Simulation summary

Ta6Ru5Rh in C2/m / r²SCAN / real permittivity ε′ at 633 nm 13 / absorptive part ε2 of the complex permittivity for 633 nm light 30
Ni9Ge4B2 in I-42m / r²SCAN / real permittivity ε′ at 633 nm -2.8 / absorptive part ε2 of the complex permittivity for 633 nm light 21
Ba2GaSbAs in P21/m / r2SCAN+rVV10 / real permittivity ε′ at 633 nm 7.3 / absorptive part ε2 of the complex permittivity for 633 nm light 6.3
intermetallic Ca2Au8Zn3Ga in C222 / r²SCAN / real permittivity ε′ at 633 nm -17 / absorptive part ε2 of the complex permittivity for 633 nm light 20
YTh2B6C3 in P6/mmm / r²SCAN / real permittivity ε′ at 633 nm 2.5 / absorptive part ε2 of the complex permittivity for 633 nm light 13
Cu8As2P in Immm / r²SCAN / real permittivity ε′ at 633 nm -6.3 / absorptive part ε2 of the complex permittivity for 633 nm light 18
intermetallic Mg2Bi in P4/nmm / r2SCAN+rVV10 / real permittivity ε′ at 633 nm 6.4 / absorptive part ε2 of the complex permittivity for 633 nm light 18
intermetallic Sr2MgGa3Al4 in P-4m2 / r²SCAN / real permittivity ε′ at 633 nm 6.6 / absorptive part ε2 of the complex permittivity for 633 nm light 32